DFT results

## amorphous HfO2 with 6.7 OH per nm², reaction O-H* + HfCpCl3 → O-HfCl3* + CpH (HfCpCl3 = trichloro(cyclopentadienyl)hafnium) at a full inhibitor layer of acetic acid (bound by AcOH + OH* → C2H3O2* + H2O; 6.7 per nm²), less one molecule per cell,, 1.19 nm² cell, gas at 10 Pa
transition-state theory on r²SCAN+rVV10 results
remark: not checked against measurements; a lower path may exist; a surface atom is drawn up, over an unknown barrier; an unconfirmed saddle; one patch of a glass that a learned potential made; the top may be a constrained point on the way into the layer; with estimated vibrations
log10 of the net rate per site in s⁻¹ at 150 °C, ignoring competing reactions: -10.4
log10 of the net rate per site in s⁻¹ at 250 °C, ignoring competing reactions: -8.7
log10 of the net rate per site in s⁻¹ at 350 °C, ignoring competing reactions: -7.6

## pristine TiN(100), reaction C5H9O2* → C5H9O* + O* at a full inhibitor layer of pivalic acid (bound by tBuCOOH → C5H9O2* + ½ H2; 3.9 per nm²), 1.78 nm² cell
transition-state theory on rev-vdW-DF2//r²SCAN+rVV10 results
remark: r2SCAN+rVV10 missed its lab check on layers' densities and losses; faster ways of decomposing weren't searched; the loss may only thin the layer; the product can fall back, so it assumes a further step that takes 1 s; the products may lie far above their lowest places; with estimated vibrations
log10 of the net rate per site in s⁻¹ at 150 °C, ignoring competing reactions: -22.1
log10 of the net rate per site in s⁻¹ at 250 °C, ignoring competing reactions: -17.9
log10 of the net rate per site in s⁻¹ at 350 °C, ignoring competing reactions: -15.1
log10 of the net rate per site in s⁻¹ at 450 °C, ignoring competing reactions: -13.0

## bare W(110), reaction MoO2Cl2 → MoOCl2* + O* at a full inhibitor layer of ethanol (bound by EtOH → C2H5O* + ½ H2; 6.7 per nm²), less one molecule per cell,, 1.48 nm² cell, gas at 10 Pa
transition-state theory on optB88-vdW//r²SCAN+rVV10 results
remark: not checked against measurements; from a constrained structure, not a true saddle; other bonds change too; the adsorbed precursor is ionized, so this holds only at about one per cell; the reference layer relaxed to a lower form; the top may be a constrained point on the way into the layer; the top of the way in, as none of the reaction's own was located; with estimated vibrations
log10 of the net rate per site in s⁻¹ at 250 °C, ignoring competing reactions: 4.2
log10 of the net rate per site in s⁻¹ at 400 °C, ignoring competing reactions: 4.1
log10 of the net rate per site in s⁻¹ at 550 °C, ignoring competing reactions: 3.9

## a-SiO2 with a surface OH coverage of 4.1 per nm², reaction O-H* + Ru(tmm)(CO)3 → O-Ru(CO)3(tmm·H)* (Ru(tmm)(CO)3 = tricarbonyl(trimethylenemethane)ruthenium) at a full inhibitor layer of octylphosphonic acid (bound by OctPO3H2 + OH* → PC8H18O3* + H2O; 4.1 per nm²), less one molecule per cell,, 1.45 nm² cell, gas at 10 Pa
transition-state theory on ωB97M-V//r²SCAN+rVV10 results
remark: not checked against measurements; an unconfirmed saddle; one patch of a glass that a learned potential made; the product can fall back, so it assumes a further step that takes 1 s; the reference layer relaxed to a lower form; the slab has a lower form; with estimated vibrations
log10 of the net rate per site in s⁻¹ at 150 °C, ignoring competing reactions: -23.3
log10 of the net rate per site in s⁻¹ at 250 °C, ignoring competing reactions: -21.6
log10 of the net rate per site in s⁻¹ at 350 °C, ignoring competing reactions: -20.4